Calculated properties

formula, space group, method, result
C18H14N2O4Zn, C2/c, DFT-HSE06, theoretical energy band gap 4.70 eV
intermetallic Ti4IrAu, #123, DFT-r2SCAN, rigidity modulus 76.7 GPa; modulus of elasticity in tension 199 GPa; Poisson's ratio ν 0.30; density ρ 9.94 g/cm^3; bulk modulus −V(∂P/∂V) 163 GPa; universal anisotropy index A^U 1.1
KBa2PaO5 (potassium barium protactinium oxide), #71, DFT-r2SCAN, r2SCAN band gap before spin-orbit correction 3.29 eV
CePdGeH, P4/nmm, DFT-r2SCAN, shortest Ce–H bond length 2.43 Å; shortest Pd–Ge bond length 2.54 Å
C13H10N4O, #2, r2SCAN+rVV10, EFG tensor eigenvalue Vzz for O -14.0 ×10²¹ V/m²; EFG asymmetry parameter η at the O site 0.41; magnitude of e²qQ/h at the O site 8.68 MHz; highest-frequency O NQR line 2.53 MHz
La6As3Se2S, #12, r2SCAN+rVV10, "perceptual lightness L* 57; CIELAB a* (+ red, − green) -10; CIELAB b* -5; C*ab 11"
Y2Se2S, Cmcm, DFT-HSE06, theoretical smallest direct gap 1.82 eV; theoretical band gap including spin-orbit coupling 1.27 eV
Hf6MnIr5, Immm, DFT-r2SCAN, plasma frequency 3.31 eV; root mean square (RMS) electron velocity on the Fermi surface 3.27 ×10⁵ m/s; ρ·λ 16.2 ×10⁻¹⁶ Ω m²; minimum plasma energy ħω_p 3.19 eV; maximum plasma frequency 3.51 eV; ρ0λ along the best axis 14.8 ×10⁻¹⁶ Ω m²
Ca5AuIn4, P4/mmm, DFT-r2SCAN, cell volume per atom 27.2 Å^3/atom
Hf3Zr3AuSb2, P-62m, DFT-r2SCAN, per-atom electron population of the occupied Sb(5s) states 1.4; occupied Sb 5s band centre relative to EF -10.37 eV; per-atom electron population of the occupied Sb(5p) states 3.6; occupied Sb 5p band centre relative to EF -3.75 eV
Mg4SnSe6, Cc, r2SCAN+rVV10, theoretical energy band gap 2.22 eV
intermetallic LaZnIn3, #107, DFT-r2SCAN, theoretical energy band gap 0.00 eV